cubic intermetallic V₂MoRu (Fm3̄m, No. 225), in the unit cell of Nb₂MoRu; PBEsol; density of states within about 0.2 eV of the Fermi level: 0.673 states/eV per atom
orthorhombic intermetallic Y₂PtAl (Amm2, No. 38), in the unit cell of La₂PtAl; HSE06; density of states within about 0.2 eV of the Fermi level: 0.757 states/eV per atom; mean Fermi velocity: 3.927 10⁵ m/s
orthorhombic intermetallic Ti₄AgAl₃ (Pmmm, No. 47); rev-vdW-DF2; density of states within about 0.2 eV of the Fermi level: 1.016 states/eV per atom
rock-salt TiC (Fm-3m), +2% uniaxial strain along [111], other dimensions held; r²SCAN; density of states within about 0.2 eV of the Fermi level: 0.133 states/eV per atom; energy relative to the unstrained cell: 6.098 meV/atom; uniaxial stress, positive in tension: 9.760 GPa
tetragonal ScCuRhSi₂ (scandium copper rhodium silicide) (I4̄m2, No. 119); rSCAN; density of states within about 0.2 eV of the Fermi level: 0.596 states/eV per atom
cubic Ni₃AgN (nickel silver nitride) (Pm3̄m, No. 221), biaxial ε∥ = +1.5%, (001) plane; TM; density of states within about 0.2 eV of the Fermi level: 0.910 states/eV per atom; spin polarisation near the Fermi level: -27.26 %; largest spin moment on one atom: 0.267 μB; energy relative to the unstrained cell: 5.420 meV/atom; mean in-plane stress, positive in tension: 5.048 GPa
tetragonal La₄P₃Se (I4/mmm, No. 139); vdW-DF; density of states within about 0.2 eV of the Fermi level: 0.274 states/eV per atom
tetragonal DyRuSi₃ (dysprosium ruthenium silicide) (I4mm, No. 107); r²SCAN (remark: doubtful); density of states within about 0.2 eV of the Fermi level: 0.955 states/eV per atom
rhombohedral intermetallic La₄Sc (R3̄m, No. 166), at 1.5 GPa; WC; density of states within about 0.2 eV of the Fermi level: 1.666 states/eV per atom
Fe2SiGe (P4/mmm); vdW-DF3-opt1; density of states within about 0.2 eV of the Fermi level: 0.329 states/eV per atom; mean Fermi velocity: 2.345 10⁵ m/s; shear modulus (Hill average): 84.67 GPa; Young's modulus (Hill average): 226.2 GPa; elastic constant C11: 336.2 GPa; elastic constant C12: 217.9 GPa
tetragonal intermetallic Zr₄PtGa (I422, No. 97); MS-PBEl; density of states within about 0.2 eV of the Fermi level: 1.025 states/eV per atom
cubic intermetallic ZrTaZn₄ (F4̄3m, No. 216); PBEsol; density of states within about 0.2 eV of the Fermi level: 1.006 states/eV per atom
orthorhombic scandium digermanide (Cmcm, No. 63), uniaxially strained by +2.4% along [001]; MS1; density of states within about 0.2 eV of the Fermi level: 0.373 states/eV per atom
rhombohedral intermetallic LaPd₂Al (R3̄m, No. 166); HSE06; density of states within about 0.2 eV of the Fermi level: 0.446 states/eV per atom; mean Fermi velocity: 6.395 10⁵ m/s
cubic intermetallic InNiBi (F4̄3m, No. 216); HSE06; density of states within about 0.2 eV of the Fermi level: 0.323 states/eV per atom; mean Fermi velocity: 9.913 10⁵ m/s
trigonal Si₅C (P3m1, No. 156), in the unit cell of Ge₅C; HSE12s; density of states within about 0.2 eV of the Fermi level: 0.025 states/eV per atom